We ran harmonic transition-state theory on rev-vdW-DF2 on the reaction C6H6* → cyclo[CCHCHCHCHCH]* + H* on Si-terminated Mo3Si(110) precovered with 17.7 Si per nm² (1.35 nm² cell) (remark: this method missed its lab check on clean surfaces' barriers; the search may have missed a lower arrangement of the layer) and found that its base-10 logarithm of the forward reaction rate constant in s⁻¹ at 200 °C is 2.1, its base-10 logarithm of the forward reaction rate constant in s⁻¹ at 300 °C is 3.8, its base-10 logarithm of the forward reaction rate constant in s⁻¹ at 400 °C is 5.0 and its log10 of the probability of reaction per surface impingement from the gas at 300 °C is -6.2.
When the reaction Ti(CH3CH(CH3)O)3(CH3C(CH3)O)* → Ti(CH3CH(CH3)O)3* + CH3C(CH3)O* on Si/Ti-terminated C54-TiSi2(131) (axes a < b < c) is calculated with harmonic transition-state theory on RPBE//rev-vdW-DF2, the base-10 logarithm of the forward reaction rate constant in s⁻¹ at 200 °C is 8.7, the base-10 logarithm of the forward reaction rate constant in s⁻¹ at 300 °C is 9.5, the base-10 logarithm of the forward reaction rate constant in s⁻¹ at 400 °C is 10.1 and the log10 of the reverse rate constant in s⁻¹ at 300 °C, per site at unit coverages is -8.7.
When the decomposition of SiH<sub>2</sub>Cl<sub>2</sub>* to SiH<sub>2</sub>Cl* + Cl* over Ni/Si-terminated NiSi(111) in the presence of coadsorbed CO (8.6 nm⁻²) (1.16 nm² surface supercell) is calculated with harmonic transition-state theory on optB88-vdW//rev-vdW-DF2 (remark: the same calculation in rev-vdW-DF2 missed its lab check on clean surfaces' barriers; the surface itself rearranges; the barrier may be too high, as the path starts above the reactants' lowest state; the layer rearranges into a higher form than its reference, and a lower one may exist), the base-10 logarithm of the forward reaction rate constant in s⁻¹ at 200 °C is -22.8, the base-10 logarithm of the forward reaction rate constant in s⁻¹ at 300 °C is -16.8 and the base-10 logarithm of the forward reaction rate constant in s⁻¹ at 400 °C is -12.6.
We ran harmonic transition-state theory on RPBE//rev-vdW-DF2 on the reaction HfCp(NH)Cl3* → Hf(HCl)CpNCl2* on Hf/N-terminated HfN(100) (remark: probably too high; no saddle, and the path may rise further) and found that its base-10 logarithm of the forward reaction rate constant in s⁻¹ at 200 °C is -17.8, its base-10 logarithm of the forward reaction rate constant in s⁻¹ at 300 °C is -12.2 and its base-10 logarithm of the forward reaction rate constant in s⁻¹ at 400 °C is -8.3.
We ran harmonic transition-state theory on optB88-vdW//rev-vdW-DF2 on the elementary step Ni(CH<sub>2</sub>CHCH<sub>2</sub>)* → Ni* + CH<sub>2</sub>CHCH<sub>2</sub>* on the Al-terminated NiAl(100) slab (remark: the same calculation in rev-vdW-DF2 missed its lab check on barriers) and found that its base-10 logarithm of the forward reaction rate constant in s⁻¹ at 200 °C is 5.8, its base-10 logarithm of the forward reaction rate constant in s⁻¹ at 300 °C is 7.1, its base-10 logarithm of the forward reaction rate constant in s⁻¹ at 400 °C is 7.9 and its log10 of the reverse rate constant in s⁻¹ at 300 °C, per site at unit coverages is 5.1.
When Ru(acac)2(CO)<sub>2</sub>* → Ru(acac)(CO)<sub>2</sub>* + acac* on Ru(0001)/Zn (15.7 Zn per nm²) (1.59 nm² cell, acac: acetylacetonate) is calculated with harmonic transition-state theory on r2SCAN+rVV10//rev-vdW-DF2 (remark: the same calculation in rev-vdW-DF2 missed its lab check on clean surfaces' barriers; DFT didn't follow the whole path; may be too fast, as any rise to the separated fragments isn't counted), the base-10 logarithm of the forward reaction rate constant in s⁻¹ at 200 °C is 3.5, the base-10 logarithm of the forward reaction rate constant in s⁻¹ at 300 °C is 5.1, the base-10 logarithm of the forward reaction rate constant in s⁻¹ at 400 °C is 6.2 and the log10 of the probability of reaction per surface impingement from the gas at 300 °C is -8.0.
We ran harmonic transition-state theory on rev-vdW-DF2 on the reaction Al(CH3CH(CH2)CH3)(Me-amd)* → Al(Me-amd)* + CH3CH(CH2)CH3* on Al/Cu-terminated η2-CuAl(001) (axes b < c < a) (Me-amd: N,N'-dimethylacetamidinate) (remark: this method missed its lab check on barriers; a much lower path may exist) and found that its base-10 logarithm of the forward reaction rate constant in s⁻¹ at 200 °C is -0.8, its base-10 logarithm of the forward reaction rate constant in s⁻¹ at 300 °C is 2.3, its base-10 logarithm of the forward reaction rate constant in s⁻¹ at 400 °C is 4.4 and its log10 of the reverse rate constant in s⁻¹ at 300 °C, per site at unit coverages is 6.9.
When the reaction CoCp(CO)2* → Co(CO)2* + (Cp)* on Si-terminated CoSi2(111) precovered with 2.7 N(CH3)2 per nm² (1.49 nm² surface supercell) is calculated with harmonic transition-state theory on rev-vdW-DF2 (remark: this method missed its lab check on clean surfaces' barriers; a lower path may have been missed; the saddle is mainly another motion than the bond's breaking; may be too fast, as any rise to the separated fragments isn't counted; DFT didn't follow the whole path), the base-10 logarithm of the forward reaction rate constant in s⁻¹ at 200 °C is 3.4, the base-10 logarithm of the forward reaction rate constant in s⁻¹ at 300 °C is 5.2, the base-10 logarithm of the forward reaction rate constant in s⁻¹ at 400 °C is 6.5 and the log₁₀ of the reaction probability per gas-surface collision at 300 °C, without blocking by the layer is -2.9.